DFT results

compound & symmetry & method & heat of formation [eV atom⁻¹] \\
\hline
trigonal ZrMoN2 & P-3m1, #164 & PBE & -0.8 \\